DFT results

corundum-type Nb2Mg4O9 / DFT (LDA) / electronic permittivity: 4.09
6H-ZnBa3Sb2O9 / DFT (LDA) / electronic permittivity: 4.41
Nb2MgBa3O9 (space group P-3m1) / HSE06+D3 / electronic permittivity: 4.28
Mn2BiO5 (space group Pbam) / RPBE / electronic permittivity: 8.99